crystal & case & theory & remark & result \\
\hline
Pca2_1 ZrO2:(Y,Ga) with 3.12% Y and 3.12% Ga on the cation sublattice and 1.56% charge-compensating V_O on the O sublattice & stress-free, one quasi-random Zr30YGaO63 cell & HSE06 & not checked against measurements & calculated energy band gap (counting any defect levels) 5.14 eV \\
4-layer stack of InSe in AbbA BccB CaaC AccA stacking & sites lettered from the bottom, anions in capitals & optB86b-vdW & not checked against measurements & valence band edge referenced to the upper vacuum level -5.617 eV; CBM energy referenced to the top-surface vacuum level -4.940 eV \\
Cu self-adatom at a close-packed step on Cu(100), Al impurities filling alternate edge positions & - & transition-state theory on PBEsol with r2SCAN+rVV10's prefactor & the same calculation in r2SCAN+rVV10 missed its lab check on barriers; the added element's arrangement is assumed & on-terrace surface-diffusion hopping rate per path at 25 °C 68 s⁻¹; on-terrace surface-diffusion hopping rate per path at 100 °C 9700 s⁻¹; on-terrace surface-diffusion hopping rate per path at 250 °C 2.8e+06 s⁻¹; on-terrace surface-diffusion hopping rate per path at 400 °C 6.4e+07 s⁻¹ \\
a-InGaO (In:Ga = 1:2) & O atom (bonded to 1 In and 2 Ga; 3.05 Å from the defect) at an O vacancy (charge 0; the missing O was bonded to 4 Ga; nearest metals Ga at 1.8 Å, Ga at 2.1 Å, Ga at 2.3 Å, Ga at 2.3 Å and Ga at 3.2 Å) & LAK on r2SCAN geometries & such values missed their lab check; a learned potential made the glass & ¹⁷O C_Q 5.27 MHz \\
p(2×2)-reconstructed clean Si(100) with buckled dimers & one impact of a neutral 5 eV F atom, incident along the normal, on a line that passes 1.79 Å from Si at the top and 0.84 Å from Si 1.4 Å below the top, slab at 0 K, depths below the host's highest atom, negative above it & r2SCAN molecular dynamics & the total energy wasn't well conserved; one trajectory, not a mean & projectile kinetic energy at 1.2 fs 6.00 eV; projectile kinetic energy at 9.1 fs 6.56 eV; projectile kinetic energy at 16.6 fs 7.55 eV; projectile kinetic energy at 23.6 fs 8.41 eV; projectile kinetic energy at 30.6 fs 6.39 eV; projectile kinetic energy at 32.9 fs 5.50 eV \\
an isolated pair of neutral Be and Ir atoms & lowest electronic state found, head-on collision, by centre-of-mass energy & scalar-relativistic ωB97M-V & not checked against measurements & minimum interatomic separation R_min in a collision at 300 eV 0.584 Å; minimum interatomic separation R_min in a collision at 1000 eV 0.3913 Å; minimum interatomic separation R_min in a collision at 3000 eV 0.2506 Å \\
I atom adsorbed on the Si/Ti-terminated (0001) surface of Ti5Si3 & - & optB88-vdW//rev-vdW-DF2 & the same calculation in rev-vdW-DF2 missed its lab check on binding energies; the program warned about an electronic state & harmonic free energy of adsorption at 10 Pa and 200 °C -3.02 eV; harmonic free energy of adsorption at 10 Pa and 300 °C -2.81 eV; harmonic free energy of adsorption at 10 Pa and 400 °C -2.61 eV \\
clean NiAl(110) & surface Al atom (bonded to 6 Ni and 4 Al, and to Br of the adsorbate; 0.1 Å below the adsorbate-free surface's top heavy atom; one of 2 alike) beside reacted Br2 (split into 2 × Br (on Al and Ni)), coverage 1.08 per nm² & r2SCAN ΔSCF on r2SCAN+rVV10 geometries & its lab check passed, but had no case like this; other products may be lower & aluminum 2p3/2 core-electron binding energy shift (ΔCEBE) from the same level in the substrate 0.37 eV; initial-state contribution to the substrate-referenced aluminum 2p3/2 binding-energy shift 0.53 eV; final-state term of ΔE_B(Al 2p3/2) relative to the substrate peak -0.16 eV \\